DFT results

InGaZnO4 in a low-density amorphous state at 5.24 g/cm³, In atom (bonded to 5 O at 2.07 to 2.25 Å), defect-free quenched configuration #6 / r²SCAN with semicore states (remark: such values missed their lab check, which had only other elements; a learned potential made the glass) / ¹¹⁵In quadrupolar coupling constant C_Q -323 MHz
interstitially incorporated Ru in amorphous MgSiO3, charge q = +1, average of all cells / PBEsol on r²SCAN geometries (remark: not checked against measurements; a learned potential made the glass; an electronic state is unsure; a lower path may be missing) / activation barrier for moving 10 Å from the ground-state site 1.75 eV
the gas-phase dissociative ionization e⁻ + AlH2(NH3) → AlH(NH3)⁺ + H + 2 e⁻ / CCSD(T)//ωB97X-D3(BJ) (remark: not checked against measurements) / thermodynamic threshold energy at 0 K 9.09 eV
a 3-atom Mn cluster on bare Ge(100), with buckled dimers (p(2×2)), lowest form found, including any reaction with the surface / PBEsol (remark: the same calculation in r2SCAN+rVV10 missed its lab check; an atom lies within the surface; may include a change of the surface itself; it reacts with the surface, and a lower structure may well be missing) / energy gain per atom on clustering of isolated adatoms (positive if clustering is favorable) 0.43 eV
Pd cluster with 5 atoms on W(110), minimum-energy surface-parallel geometry / r²SCAN+rVV10 / min. d(Pd–Pd), intracluster 2.76 Å / nearest-neighbor distance to a surface W atom 2.54 Å / cluster net charge from Bader analysis -2.57 e / Hirshfeld-partitioned net spin moment on the supported cluster 0.0 μB / adhesion energy from a single-point free-cluster reference at the supported geometry (positive if bound) 21.36 eV
an adlayer of OH on Ni-terminated δ-Ni2Si(100) (axes b < a < c), 1.05 nm² cell / rev-vdW-DF2 / work function for an areal density of 1.0 adsorbates per nm² 4.76 eV / average net Bader charge on each adsorbate at 1.0 nm^-2 -0.74 e / work function for an areal density of 3.8 adsorbates per nm² 4.33 eV / average net Bader charge on each adsorbate at 3.8 nm^-2 -0.74 e / work function for an areal density of 5.7 adsorbates per nm² 4.15 eV / average net Bader charge on each adsorbate at 5.7 nm^-2 -0.74 e
Al(C2H5)2Cl* on Al-terminated Al3Ti(110) / optB88-vdW//rev-vdW-DF2 (remark: the same calculation in rev-vdW-DF2 missed its lab check; some starts fell apart, so it may be short-lived) / adsorbate binding energy (negative = attractive) -1.29 eV / formation energy referenced to solid Al and gas-phase CH4, HCl and H2 0.21 eV
wurtzite Al0.67Sc0.33N with Ga on 50% of the cation sites, stress-free, one quasi-random Ga24Sc16Al8N48 cell / HSE06 (remark: the same calculation in r2SCAN+rVV10 missed its lab check) / electromechanical coupling factor kt² 11.1 %
uncovered (111) face of iridium, Si atom (in H3NSi3; bonded to H and N, and to 2 Ir of the surface; one of 2 alike) of reacted trisilylamine (split into H3NSi3 (on Ir) and 6 × H (on Ir)), 0.98 nm⁻² coverage / PBEsol ΔSCF on r²SCAN+rVV10 geometries (remark: its lab check passed, but had no case like this; other products may be lower) / Si 2p3/2 core-electron binding energy (CEBE) from EF on a scale anchored to one measured line 100.24 eV
gaseous Ti(NMe2)(OH), name: (dimethylamido)(hydroxo)titanium / ωB97M-V without VV10//ωB97X-D3(BJ) / permanent dipole moment 0.99 D
amorphous indium zinc oxide (In:Zn = 1:5 in atomic ratio) with interstitial chlorine, at a site where it rests at charge -1 as a chloride ion, with Cl bonded to Zn at 2.55 Å, In at 2.55 Å, Zn at 2.77 Å, Zn at 2.81 Å, Fermi level at the conduction band minimum, against ½Cl2 / HSE06 (remark: a learned potential made the glass; not checked against measurements; one site in one model; includes a lasting rearrangement of the glass) / ΔEf (charge -1) -0.86 eV
the reaction SiCl2F* → SiCl2* + F* on Si-terminated tetragonal MoSi2(112) / RPBE//rev-vdW-DF2 (remark: not checked against measurements) / reaction energy at infinite separation of the adsorbed species 0.00 eV